{"compound": "Br20FGeNb9O9", "space_group": "Cm, No. 8", "method": "r2SCAN, static, by perturbation theory", "powder d_eff in the static limit [pm/V]": 88.85, "largest static nonlinear optical coefficient d for parallel polarisations [pm/V]": 209.14}
{"compound": "Cl20FGeNb9O9", "space_group": "Cm, No. 8", "method": "r2SCAN, static, by perturbation theory", "powder d_eff in the static limit [pm/V]": 50.41, "largest static nonlinear optical coefficient d for parallel polarisations [pm/V]": 116.76}